Computed values

We ran rSCAN on I4 In3 Rb1 (space group Cmmm, No. 65) (remark: doubtful: it includes the strain energy of another functional's geometry) and found that its E_form is -0.91 eV per atom. When CuGaOSe (space group P3m1) is calculated with MACE-MPA-0 (machine-learned potential), the E_form is -0.65 eV per atom. When ThSnSe3 (space group P21/m) is calculated with PBEsol, the E_form is -1.20 eV per atom. We ran r²SCAN on Ba1 Cr4 In1 O7 (space group F-43m, No. 216) and found that its E_form is -1.92 eV per atom. We ran rMS-RPBEl on Cu4 Mg1 Ti3 (space group R-3m, No. 166) (remark: doubtful: it includes the strain energy of another functional's geometry) and found that its E_form is -0.09 eV per atom. We ran HSE06+D3(BJ) on Hf1 S3 Se1 Sn1 (space group Cm, No. 8) (remark: doubtful: it includes the strain energy of another functional's geometry) and found that its E_form is -1.09 eV per atom. We ran PBEsol on Al6 Ir1 Nb4 Rh1 (space group P-3m1, No. 164) and found that its E_form is -0.60 eV per atom. When Pb3 S2 Te1 (space group C2/m, No. 12) (chemically ordered, C2/m) is calculated with HSE06, the E_form is -0.49 eV per atom. When As1 In1 Na1 (space group P-1, No. 2) is calculated with PET-OMAD-S (machine-learned potential), the E_form is -0.33 eV per atom. When Cu1 Ru3 W1 (space group Cm, No. 8) is calculated with PET-OMat-S (machine-learned potential), the E_form is 0.15 eV per atom. When Mg2 O3 Zn1 (space group P-3m1, No. 164) is calculated with RPA@r²SCAN (remark: doubtful: it includes the strain energy of another functional's geometry), the E_form is -2.60 eV per atom. We ran HSE06 on MgCd3Hg2Te6 (space group C2) and found that its E_form is -0.55 eV per atom.